| Compound | Symmetry | Case | Theory | Remark | Result |
|---|---|---|---|---|---|
| AgGaSTe | I212121 | Bi substituting for Te, 1 in 8 | r2SCAN | - | lattice constant a 5.797 Å; lattice constant b 6.252 Å; lattice constant c 11.38 Å; mean distance from the doped site to its 4 nearest neighbours 2.771 Å; change in volume per atom 0.204 % |
| Al$_2$HgTe$_2$Se$_2$ | #1 | - | PBEsol | - | formation energy -0.50 eV per atom |
| Cu$_2$Ca$_3$O$_5$ (010) surface | #71 | 3.8 Å thick film | r²SCAN+D4 | - | ionization energy 4.10 eV |
| Ni$_3$TiSi$_8$ | #166 | Ge on the Si site (Ge$_\text{Si}$) (site 1 of 4), with 12.5% germanium | LAK | - | density of states within about 0.4 eV of the Fermi level 0.363 states/eV per atom |
| Rh$_2$CoSe$_4$ | #227 | - | SevenNet-0 (machine-learned potential) | - | formation energy -0.34 eV per atom |
| In$_3$P$_2$As | #6 | - | GFN1-xTB (tight binding) | - | shear modulus (Hill average) 18.97 GPa; Young's modulus (Hill average) 51.69 GPa; Poisson's ratio (Hill average) 0.362; Vickers hardness (empirical estimate) 2.864 GPa |
| Nb4Pd3Pt9 | Cm | - | PET-OMat-S (machine-learned potential) | - | transverse speed of sound in a polycrystal 2.369 km/s; elastic Debye temperature 314.5 K |
| RhLa$_6$Te$_2$ | #157 | - | PBEsol | - | density of states within about 0.4 eV of the Fermi level 0.982 states/eV per atom |
| KRb2TeH | P4/mmm | V_H⁰ defect, supercell size: 40 atoms | DD-RSH-CAM | - | calculated gap between filled and empty levels 2.109 eV; net spin moment of the cell 1 μB; largest spin moment on one atom 0.022 μB |
| BaPdO3 | C2/m | (100) surface, 14.6 Å film | r²SCAN+rVV10 | - | electron affinity 2.28 eV |
| Ga$_8$TeSe$_4$S$_3$ | #156 | Sn on the Ga site (Sn$_\text{Ga}$) (site 1 of 8), 1/24 substitution | rVV10 | doubtful | net spin moment of the cell 0.247 μB; largest spin moment on one atom 0.042 μB |
| AlIrMn$_2$ | #216 | neutral Mn-on-Ir antisite (Mn$_\text{Ir}$), calculated in a cell of 32 atoms | PBEsol | doubtful | density of states within about 0.4 eV of the Fermi level 0.572 states/eV per atom; spin polarisation near the Fermi level 80.24 %; net spin moment of the cell 14.01 μB; largest spin moment on one atom 2.866 μB |